Computed values

| Crystal | Symmetry | Case | Functional | Remark | Result |
|---|---|---|---|---|---|
| H adsorbed on clean Si(111)-2×2 (adatom and rest-atom structure), 3.9 atoms/nm² | - | surface area of 1.53 nm² per cell | r2SCAN+rVV10 | this method missed its lab check on level shifts | change in the vacuum level from the unmodified surface, with potentials aligned deep in the slab -0.40 eV |
| cubic indium(III) oxide | - | point defect Fe_In, lowest-energy configuration for each charge state | hybrid DFT (HSE06) | not checked against measurements | Ω_rel for q = +1 with EF at the valence-band maximum -7.7 Å^3; Ω_rel for q = +1 with EF at the conduction-band minimum -1.8 Å^3 |
| reaction 3 MoH2Cp2(g) + SiH4(g) → Mo3Si(s) + 6 CpH(g) + 2 H2(g) | - | - | RPBE//rev-vdW-DF2 | this method missed its lab check, putting depositions too far uphill | electronic contribution to the reaction energy -1.60 eV; reaction free energy at 200 °C with each gas at 1 bar -4.49 eV; reaction free energy at 300 °C with each gas at 1 bar -5.13 eV; reaction free energy at 400 °C with each gas at 1 bar -5.75 eV |
| (0001)-oriented SiC (4H polytype) with one OH bonded to each uppermost silicon atom | - | band of the O-H stretch of hydrogen-bonded OH bonded to Si (one mode per cell) at the reacting site after the step O-H* + SiMe3(NMe2) → O-SiMe3* + HNMe2, in-plane cell area of 1.0 nm² | r2SCAN+rVV10 | an idealized termination; the product may have lower forms | mean bond distance of the stretching bonds 0.965 Å; longitudinal Cartesian force constant between the bonded atoms 47.3 eV/Å²; H···C hydrogen-bond length 2.15 Å |
| the reaction Ru(C2H5)Cp(CO)2* → Ru(C2H4)Cp(CO)2* + H* on Ru(0001) precovered with 1.9 (Cp) per nm² | - | 1.59 nm² cell | harmonic transition-state theory on optB88-vdW//rev-vdW-DF2 | the same calculation in rev-vdW-DF2 missed its lab check on clean surfaces' barriers; may be too fast, as any rise to the separated fragments isn't counted | lg(k_fwd/s⁻¹) at 200 °C 4.4; lg(k_fwd/s⁻¹) at 300 °C 5.9; lg(k_fwd/s⁻¹) at 400 °C 7.0; log10 of the probability of reaction per impinging gas molecule at 300 °C, provided the layer does not block it 0.0 |
| a-Al2O3 | - | one N2 molecule, diffusion bottleneck in one simulation cell, ring of 5 Al + 5 O, center 0.79 Å from the nearest unperturbed host atom, closest contact d(N–Al) = 2.18 Å | PBE0-D3(BJ) on r2SCAN+rVV10 geometries | not checked against measurements; a learned potential made the glass; bonds of the glass change; for the intact gas, which may also react with the glass; a lower path may be missing | bottleneck energy of the easiest permeation path through the glass, relative to the permeant in vacuum 5.23 eV; diffusion barrier (highest point on the lowest-barrier path through the glass, relative to the lowest-energy site) 4.31 eV |
| CH3CH2CH* dissociation to CH3CH2C* + H* on Si-terminated IrSi(011) (cell axes ordered b < a < c) | - | - | optB88-vdW//rev-vdW-DF2 | not checked against measurements | reaction energy E_rxn, non-interacting separate adsorbates 0.52 eV |
| cubic cobalt monosilicide | P2_13 | point defect C_i, most stable site, C taken from diamond | PBEsol on rescaled r2SCAN geometries | not checked against measurements | energy of solution ΔE_sol (ZPE not included) 4.19 eV |
| gaseous GaH3(NCMe) | - | name: (acetonitrile)trihydridogallium | ωB97X-D3(BJ) | - | Hirshfeld charge q(Ga) 0.23 e; stockholder (Hirshfeld) charge on each H atom attached solely to the central Ga -0.15 e; Hirshfeld charge on the acetonitrile ligand 0.24 e |
| gas-phase reaction MgCp(NMe2) → MgCp + NMe2 | - | - | a collision-limit estimate on PBE0-D3(BJ) | not checked against measurements | log10 k∞ (s⁻¹), upper bound, 200 °C -9.8; log10 k∞ (s⁻¹), upper bound, 300 °C -4.7; log10 k∞ (s⁻¹), upper bound, 400 °C -1.2 |
| the reaction SiFCH3* → SiCH3* + F* on Si-terminated tetragonal WSi2(112) | - | - | harmonic transition-state theory on rev-vdW-DF2 | this method missed its lab check on barriers; the surface itself rearranges; a lower minimum than the products' lies just after the saddle | log10(k_rev/s⁻¹) at 300 °C, per site at unit coverages 4.1 |
| bare silicon (001) wafer surface, 2×1 reconstructed | - | reaction NH3(g) → NH2* + H* (dissociative adsorption; NH2 goes to the Si atom and H to the Ge atom) at neighbouring atoms of two dimers in one row (bare Si and bare Ge), A = 2.36 nm² per surface cell | rev-vdW-DF2//r2SCAN+rVV10 | r2SCAN+rVV10 missed its lab check on barriers; a state with two lone dangling bonds may have a lower, spin-polarized form | transition-state energy relative to the separated reactants -0.41 eV; energy barrier of the reverse step 0.85 eV |